First-principles data

Crystal & Space group & System & Theory & Remark & Result \\
\hline
ordered W0.5Mo0.5Pt2 & #123 & (110)-oriented surface, 5.8 Å film & HSE & - & density of states N(E) averaged over approximately E_F ± 0.2 eV 0.674 states/eV per atom \\
RaO & - & thin (11-20)-oriented layer, about 12 Å thick & r²SCAN & - & theoretical E_g (direct) 1.371 eV \\
Ag4SiGeSe2Te4 & Cm & - & r²SCAN & doubtful: the gap is so narrow that the bands may be inverted & electron band mass 0.10 m_e \\
Co2Pd3Ni3 & Cm & neutral Pd vacancy (next to 2 Co, 6 Ni and 4 Pd), 24-atom cell & HISS & doubtful: the cells may be in different spin or electronic states, so their differences needn't come from the stated change & density of states N(E) averaged over approximately E_F ± 0.4 eV 0.260 states/eV per atom; spin polarisation near the Fermi level -21.75 %; net spin magnetic moment per cell 21.17 μB; maximum spin magnetic moment on a single atom 2.041 μB \\
Ca2Cu3AlGe4 & #115 & neutral oxygen interstitial (O_{i}), 30-atom cell & HSE & - & density of states N(E) averaged over approximately E_F ± 0.4 eV 0.239 states/eV per atom \\
Ni2PtF8 & C2/m & - & GGA-PBEsol & not the ground state & maximum spin magnetic moment on a single atom 1.637 μB \\
In6AlGaSe6S2 & #1 & - & r2SCAN+D3(BJ) & - & hole effective mass (harmonic mean over directions) 0.301 m_e; enthalpy of mixing ΔH_mix from the Cm end members In3GaSe3S and In3AlSe3S -0.347 meV per atom \\
ordered InP0.5As0.5 & #31 & (100)-oriented surface, 10.6 Å film & PET-MAD-S 1.6 (machine-learned potential) & - & γ_surf 0.64 J/m^2 \\
MgLa2Y & #119 & (100)-oriented surface, 7.4 Å film & r2SCAN+rVV10 & - & density of states N(E) averaged over approximately E_F ± 0.2 eV 1.350 states/eV per atom \\
TiWNi2Si2 & #11 & - & OFR2 & - & theoretical band gap 0.00 eV \\
Ta2PtAl3 & #166 & neutral tantalum vacancy (V_{Ta}), 24-atom cell, from the pure elements & GAM & doubtful: it includes the strain energy of another functional's geometry & defect formation energy 5.28 eV \\
FePt3Ni4 & #71 & (010)-oriented surface, 5.6 Å film & r2SCAN+rVV10 & doubtful & spin polarisation near the Fermi level -76.26 % \\